{"formula": "Cu2O(100) with 5.6 bridging OH per nm² (a model of copper's native oxide)", "case": "WF6 adsorbed, 1.43 nm² cell", "xc": "r²SCAN+rVV10", "minimum W(molecule)–O(surface) distance [Å]": 2.22, "minimum F(molecule)–H(surface) distance [Å]": 2.04, "maximum W-F bond elongation upon adsorption [%]": 3, "Q_Bader(adsorbate) [e]": -0.35}
{"formula": "β-phase ZrF4(100)", "case": "ligand transfer F* + SiCl2(CH3)2 → Cl* + SiFCl(CH3)2, which hands Cl to a top Zr atom (originally bonded to 6 F), 1.54 nm² cell", "xc": "ωB97M-V//r²SCAN+rVV10", "remark": "not checked against measurements", "binding energy of the reactant on the surface before reaction (negative if bound) [eV]": -0.91, "ΔE_r from isolated reactants to desorbed products [eV]": -0.18, "reaction energy before product desorption, relative to the separated reactants [eV]": -0.91, "energy to desorb the gaseous product [eV]": 0.73}
{"formula": "cyclo[C(CC)CCHCHCHCH](ads) on Ru(10-15)", "xc": "RPBE//rev-vdW-DF2", "remark": "the same calculation in rev-vdW-DF2 missed its lab check", "formation energy (reference species: CH4(g), H2(g)) [eV]": 10.12}
{"formula": "InGaZnO4 (amorphous, quench rate = 3 K/ps)", "case": "Ga atom (neighbours O at 1.83, 1.83, 1.83 and 1.92 Å; nearest metal In at 2.93 Å), defect-free, quenched sample 7", "xc": "r²SCAN", "remark": "not checked against measurements; a learned potential made the glass", "initial-state gallium 1s core-electron binding energy minus its mean value in the film without defects [eV]": 0.35}
{"formula": "the gas-phase protolysis MoCl4 + HI → MoCl3I + HCl", "xc": "r²SCAN-D4//ωB97X-D3(BJ)", "remark": "the same calculation in ωB97M-V missed its lab check on activation energies", "enthalpy of activation at 298 K (triplet pathway, from separated reactants) [kJ mol⁻¹]": 53.4}
{"formula": "the first transition state in the aqueous cleavage of the Ge-O bond of GeCl(OH)2-OGeH3 (a cluster model of GeO2) by HCl", "case": "3 further explicit waters, etchant at 1 mol/L, its parts already together, associative path; at this point: Ge-Cl forms", "xc": "B3LYP-D4/C-PCM", "r(Ge–O_leaving) [Å]": 1.800, "imag. freq. (abs. value) [cm-1]": 90, "internuclear distance of the nascent Ge–Cl bond [Å]": 2.792, "∠(incoming group···central atom–leaving group) [°]": 172}
{"formula": "diamond cubic Si", "case": "nearest-neighbor Ga_Si–Sn_Si pair, charge 0, spin 1/2, about C3v symmetry, nucleus: Si with 3 Si at 2.34 to 2.36 Å and 1 Ga at 2.36 Å, 3.94 Å from the atom with the most spin, mean of 3 alike", "xc": "HSE06", "remark": "probably depends on the cell's size", "net unpaired spin inside the atomic Voronoi polyhedron [electrons]": 0.024, "p-orbital spin population in the atom's PAW sphere [electrons]": 0.009, "atomic d spin population ρ_d (PAW sphere) [electrons]": 0.002}
{"formula": "the gas-phase ion-pair formation e⁻ + C6F12O → CF3CFC(O)CF2CF3⁻ + CF3⁺ + e⁻", "case": "parent molecule: perfluoro(2-methyl-3-pentanone)", "xc": "ωB97M-V//ωB97X-D3(BJ)", "remark": "not checked against measurements", "thermochemical onset at 0 K [eV]": 9.01}
{"formula": "dissociation of adsorbed Al(CH3)BrCl into Al(CH3)Cl* and Br* on Al-terminated Al3Ta(110)", "xc": "optB88-vdW//rev-vdW-DF2", "remark": "the same calculation in rev-vdW-DF2 missed its lab check", "activation barrier relative to the adsorbed reactant [eV]": 0.41, "transition-state energy relative to the gas-phase reactant [eV]": -1.62}
{"formula": "monoclinic Ga2O3", "case": "nearest-neighbor Al_Ga–Vac_Ga pair, charge -1, spin 1, on the Ga site with 4 O at a mean 1.84 Å and the Ga site with 4 O at a mean 1.84 Å, about C2h symmetry, nucleus: Ga with 4 O at 1.82 to 1.88 Å, 3.23 Å from the atom with the most spin, mean of 4 alike", "xc": "r²SCAN on HSE06 geometries", "remark": "the isotropic part lacks core polarization; in a test radical the isotropic part was over 25% off the all-electron value", "⁶⁹Ga isotropic hyperfine coupling [MHz]": -1.82, "axial hyperfine coupling constant b of ⁶⁹Ga (with A∥ = a + 2b) [MHz]": 0.20}
{"formula": "pair of neutral Al and Ru atoms in vacuum", "case": "lowest electronic state found, relative to the separate atoms", "xc": "scalar-relativistic CCSD(T)", "remark": "not checked against measurements", "interaction energy at a separation of 0.5 Å [eV]": 1093.2, "interaction energy at a separation of 0.6 Å [eV]": 618.4, "interaction energy at a separation of 0.8 Å [eV]": 237.6, "interaction energy at a separation of 0.9 Å [eV]": 151.2, "interaction energy at a separation of 1 Å [eV]": 95.05, "interaction energy at a separation of 1.1 Å [eV]": 59.37}
{"formula": "second intermediate in the aqueous cleavage of the Si-N bond of Si(NH2)3-NHSiH3 (a cluster model of silicon nitride) by acid hydrolysis with H3O⁺", "case": "3 further explicit waters, etchant at 1 mol/L, associative path; at this point: adduct", "xc": "ωB97M-V/SMD//B3LYP-D4", "Si(central)–N(leaving) Wiberg index": 0.77, "central Si atomic charge (IAO) [e]": 1.74, "IAO charge on the leaving N [e]": -1.19, "WBI of the newly formed Si–O bond": 0.74}
{"formula": "adsorbed CH3OH on W(110)", "xc": "rev-vdW-DF2", "remark": "this method missed its lab check on binding energies", "G_ads (harmonic), 10 Pa, 200 °C [eV]": 0.29, "G_ads (harmonic), 10 Pa, 300 °C [eV]": 0.52, "G_ads (harmonic), 10 Pa, 400 °C [eV]": 0.75}
{"formula": "Ni2Al3", "sg": "P-3m1", "case": "Ni vacancy", "xc": "RPBE + dilute-defect thermodynamics", "remark": "the same calculation in r2SCAN missed its lab check on diffusion in compounds", "E_f^eff (300 °C, stoichiometric) [eV]": 0.69, "effective defect formation energy E_f,eff from the local Arrhenius slope of concentration at 300 °C, off-stoichiometric with 0.2 at.% excess Al [eV]": 0.39, "effective defect formation energy E_f,eff from the local Arrhenius slope of concentration at 300 °C, off-stoichiometric with 0.2 at.% excess Ni [eV]": 1.22}
{"formula": "hydroxylated monoclinic HfO2(-111) surface (2.3 terminal OH/nm², 2.3 bridging OH/nm²)", "case": "surface Hf atom (bonded to 6 O, and to O of the adsorbate; 1.5 Å below the adsorbate-free surface's top heavy atom) beside intact adsorbed Hf(MeCp)2Me(OMe), coverage 0.76 per nm²", "xc": "HSE06 ΔSCF on r²SCAN+rVV10 geometries", "remark": "its lab check passed, but had no case like this; its calibration, in a metal, may not carry over; less sure for a transition metal in a compound", "BE(Hf 4f7/2) relative to E_vac of the surface prior to adsorption (single-line experimental calibration) [eV]": 21.42}
{"formula": "rutile-structured TiO2 with Ti-site Hf substitution (1 in 8 f.u.)", "case": "(110) film at -2% biaxial strain, space group C2/m", "xc": "r²SCAN+rVV10", "remark": "not checked against measurements; for one orientation of the dopants", "O contribution to the valence band maximum": 0.97, "titanium character of the conduction-band-edge states": 0.91, "oxygen character of the conduction-band-edge states": 0.07}
{"formula": "In-substituted GaN in the rocksalt structure (In cation-site fraction 50%)", "case": "stress-free, one quasi-random Ga24In24N48 cell", "xc": "HSE06 on r²SCAN+rVV10 geometries", "remark": "this method missed its lab check", "theoretical band gap E_g (counting any defect levels) [eV]": 1.65}
{"formula": "amorphous In-Ga-Zn oxide (In:Ga:Zn = 2:1:1)", "case": "O atom (neighbours Zn at 1.97 Å (which has 4 O), In at 2.26 Å (5 O), In at 2.26 Å (4 O), In at 2.27 Å (6 O); 3.41 Å from the defect) at an O vacancy (charge +1; the missing O was bonded to 2 In and 1 Ga; nearest metals In at 1.9 Å, Ga at 2.2 Å, In at 2.2 Å, Zn at 3.8 Å and In at 3.9 Å)", "xc": "r²SCAN", "remark": "not checked against measurements; a learned potential made the glass; this form is never the stable one in HSE06", "¹⁷O isotropic hfcc [MHz]": -26.3, "smallest-magnitude principal value of the ¹⁷O hyperfine tensor [MHz]": -16.5, "principal value of A(¹⁷O) with the second-largest magnitude [MHz]": -16.6, "¹⁷O hyperfine principal value (largest in magnitude) [MHz]": -45.8}
{"formula": "the gas-phase dissociative electron attachment e⁻ + BH2Me → BHMe + H⁻", "xc": "ωB97M-V//ωB97X-D3(BJ)", "remark": "not checked against measurements", "thermochemical onset at 0 K [eV]": 3.71}
{"formula": "gas-phase dissociative ionization e⁻ + SnCl2(OEt) → SnCl(OEt)⁺ + Cl + 2 e⁻", "xc": "B2GP-PLYP-D3(BJ)//ωB97X-D3(BJ)", "remark": "not checked against measurements", "thermochemical onset at 0 K [eV]": 11.00}
{"formula": "pair of neutral Xe and Re atoms in vacuum", "case": "lowest electronic state found, spin-unrestricted", "xc": "scalar-relativistic r²SCAN", "⟨S^2⟩ at 2.6 Å separation": 8.78, "⟨S^2⟩ at 2.8 Å separation": 8.79, "⟨S^2⟩ at 3 Å separation": 8.79, "⟨S^2⟩ at 3.25 Å separation": 8.79, "⟨S^2⟩ at 3.5 Å separation": 8.79, "⟨S^2⟩ at 3.75 Å separation": 8.79}
{"formula": "a single Cu adatom at a B step (with a triangular microfacet), with In in every second site of its edge, of Cu(111)", "xc": "transition-state theory on r²SCAN+rVV10", "remark": "this method missed its lab check on barriers; the adatom is metastable, as it's lower once it enters or rearranges the surface; the added element's arrangement is assumed; the prefactor is assumed, and may be tenfold off; only a scale, as the barrier is under 3 kT", "exchange-mediated step-descent rate per path, 25 °C [s⁻¹]": 1.6e+11, "exchange-mediated step-descent rate per path, 100 °C [s⁻¹]": 2.7e+11, "exchange-mediated step-descent rate per path, 250 °C [s⁻¹]": 4.7e+11, "exchange-mediated step-descent rate per path, 400 °C [s⁻¹]": 6.5e+11}
{"formula": "aqueous half-reaction [Ru(C3H4N2)(H2O)5]³⁺ + e⁻ ⇌ [Ru(C3H4N2)(H2O)5]²⁺", "case": "ligand, in any protonation state: imidazole", "xc": "ωB97M-V/SMD//B3LYP-D4 with no outer waters and a literature proton hydration energy", "remark": "this method missed its lab check; the method's mean absolute error on like measurements is 0.49 V", "standard redox potential (vs. SHE) [V]": 0.97}
{"formula": "TaN(100) (cubic, clean, distorted)", "case": "C atom (bonded to H and 2 C, and to Ta of the surface; C-C 1.37 to 1.49 Å, C-surface Ta 2.78 Å; one of 2 alike) of intact adsorbed pyridine, coverage 0.65 per nm²", "xc": "r²SCAN ΔSCF on r²SCAN+rVV10 geometries", "remark": "not checked against measurements; the thin slab distorts; the surface is metastable, as it has a lower form; the slab is probably too thin, so it may be 0.4 eV off", "core-level C 1s binding-energy shift (relative to C bonded to H and 2 C in gaseous pyridine, 1.39 and 1.39 Å from its heavy neighbours, after adding the adsorbate-free surface's work function) [eV]": -2.82, "initial-state part of the C 1s shift (relative to C bonded to H and 2 C in gaseous pyridine, 1.39 and 1.39 Å from its heavy neighbours, after adding the adsorbate-free surface's work function) [eV]": 0.07, "final-state (screening) part of the C 1s shift (relative to C bonded to H and 2 C in gaseous pyridine, 1.39 and 1.39 Å from its heavy neighbours, after adding the adsorbate-free surface's work function) [eV]": -2.89}
{"formula": "the reaction Mo((CH3)3CN)2(N(CH3)2)2* → Mo((CH3)3CN)(N(CH3)2)2* + (CH3)3CN* on Si-terminated tetragonal MoSi2(112) precovered with 15.7 Si per nm²", "case": "1.65 nm² cell", "xc": "RPBE//rev-vdW-DF2", "remark": "the surface itself rearranges; the layer rearranges into a lower form than its reference; the search may have missed a lower arrangement of the layer; the layer is metastable; only an estimate, as no saddle converged", "activation barrier relative to the adsorbed reactant [eV]": 1.70, "transition-state energy relative to the gas-phase reactant [eV]": 1.33}
{"formula": "electron-impact dissociative attachment of SbH2Cl gas forming SbHCl and H⁻", "xc": "B2GP-PLYP-D3(BJ)//ωB97X-D3(BJ)", "remark": "not checked against measurements", "thermochemical onset at 0 K [eV]": 2.10}
{"formula": "BF3 on clean RuAl(110)", "case": "coverage 1.00 per nm², intact", "xc": "vdW-DF2", "remark": "the same calculation in r2SCAN+rVV10 missed its lab check", "adsorption energy, negative when adsorption is favourable [eV]": -0.22}
{"formula": "layered hexagonal phase of GaN with a scandium cation fraction of 25%, constrained to stay flat", "case": "clamped to the wurtzite phase's (0001) plane at 0% biaxial strain, one quasi-random Ga36Sc12N48 cell", "xc": "r²SCAN+rVV10", "V/N_cation [Å^3]": 22.59, "c/a lattice parameter ratio": 1.496, "σ_∥ (mean in-plane stress, tensile positive) [GPa]": -20.1}
{"formula": "the gas-phase dissociative ionization e⁻ + MoCl → Mo + Cl⁺ + 2 e⁻", "xc": "CCSD(T)//ωB97X-D3(BJ)", "remark": "not checked against measurements", "thermochemical onset at 0 K [eV]": 16.62}
{"formula": "cubic SrTiO3", "sg": "Pm-3m", "case": "Cu on Sr's site", "xc": "r²SCAN", "remark": "the spin is unsure", "unpaired electron count at charge +1": 0.0, "unpaired electron count at charge 0": 1, "unpaired electron count at charge -1": 0.0, "m_loc(Cu), q = 0, PAW-sphere projection [μB]": 0.58}
{"formula": "a-Al2O3 with an areal fluorine density of 7.2×10¹⁴ cm⁻²", "case": "reaction Al* + PMe3(g) → Al(PMe3)* at a top Al atom (originally bonded to 2 O and 2 F), 1.11 nm² cell", "xc": "HSE06-D3(BJ)//r²SCAN+rVV10", "remark": "not checked against measurements; one patch of a glass that a learned potential made; the surface is metastable, as it has a lower form", "reaction energy for uptake of the ligand [eV]": -1.79}
{"formula": "dangling bond of O3≡Si• type near the SiO2/Si0.5Ge0.5(001) interface (Si0.5Ge0.5 strained to Si)", "case": "3.6 Å into the amorphous SiO2 from interface 2, total charge 0, reaction: Si• + H2O → Si-OH + H", "xc": "HISS", "remark": "one path at one site in one model; an end point may not be fully relaxed; more than one step, with one saddle converged; the path dips below its start; not checked against measurements", "forward reaction barrier [eV]": 0.59}